DFT results

A two-dimensional crystal of ordered SnS0.5Se0.5 was studied in HSE06@PBE, where its ionisation energy equals 4.41 eV.